| crystal | space group | experiment | functional | shear modulus [GPa] | modulus of elasticity [GPa] |
|---|---|---|---|---|---|
| TaC (tantalum(IV) carbide) | P63/mmc, no. 194 | TaC (B1, Fm-3m): shear modulus = 220 GPa (300 K); TaC (Fm-3m): Young's modulus = 560 GPa | r2SCAN | 222 | 546 |
| LiAg11Au4 | I4/mmm, no. 139 | - | r2SCAN | 28 | 77 |
| Zn2AlPTe2 | Cmc21 | - | r2SCAN | 31 | 80 |
| SrSe3 | P-4 | - | r2SCAN+rVV10 | 24 | 60 |
| CdZnSb4 | P212121, no. 19 | - | r2SCAN | 20 | 52 |
| KTlIn2TeSe3 | C2, no. 5 | - | r2SCAN+rVV10 | 16 | 40 |
| NbSI2 | P1, no. 1 | - | r2SCAN+rVV10 | 17 | 41 |
| Sm3Cu2O6 | I4/mmm, no. 139 | - | r2SCAN | 50 | 136 |